r2SCAN predicts that rhombohedral ordered In₁.₅Al₀.₅F₃ (R3̄, no. 148) has an energy of formation of -2.62 eV/atom.
r2SCAN gives tetragonal ordered Hg₀.₅Zn₀.₅SiAs₂ (I4̄, no. 82) an energy of formation of -0.15 eV/atom.
r²SCAN+U predicts that hexagonal LiCu₃Ti₂O₆ (P6₃/mcm, no. 193) has an energy of formation of -2.18 eV/atom.
r²SCAN+rVV10 gives NbSeBr3 (P2/c) an energy of formation of -0.99 eV/atom.
r²SCAN+rVV10 predicts that tetragonal LaSb₉As (P4/nmm, no. 129) has an energy of formation of -0.26 eV/atom.
r2SCAN predicts that tetragonal ZrNb₇ (P4/mmm, no. 123) has an energy of formation of 0.04 eV/atom.
r2SCAN gives Li5Al4 (P-3m1) an energy of formation of -0.20 eV/atom.
HSE06 gives orthorhombic ZrSnO₄ (Cmmm, no. 65) an energy of formation of -2.61 eV/atom.
optB86b-vdW gives orthorhombic CsCuMgTe₃ (Cmcm, no. 63) an energy of formation of -0.55 eV/atom.
r2SCAN predicts that cubic BaSrMgIrO₆ (F4̄3m, no. 216) has an energy of formation of -2.31 eV/atom.
r2SCAN gives trigonal Li₅Ni₂Si₂ (P3̄m1, no. 164) an energy of formation of -0.29 eV/atom.
r²SCAN+rVV10 predicts that tetragonal ordered Mg₀.₂₅Hg₀.₅Zn₀.₂₅Se (I4̄2m, no. 121) has an energy of formation of -0.67 eV/atom.